Calculated properties

compound & system & functional & remark & initial-state O 1s binding-energy shift (relative to its element's mean in the defect-free film) [eV] & initial-state O 1s binding-energy shift (relative to the same atom without the defect) [eV] \\
\hline
amorphous InGaZnO4 of low density (5.53 g/cm³) & O atom (bonded to 1 In and 2 Ga; 2.86 Å from the defect) at interstitial H (charge -1; as a hydroxyl; nearest metals In at 2.6 Å, Ga at 2.6 Å, Ga at 3.1 Å, In at 3.3 Å and Ga at 3.4 Å) & r2SCAN & not checked against measurements; a learned potential made the glass; metals trap two of the electrons, and in HSE06 such forms are almost never as stable as charge +1; without the cell's charged background, about 0.2 eV higher per unit of positive charge; with the core hole its sign may differ & 1.07 & 0.21 \\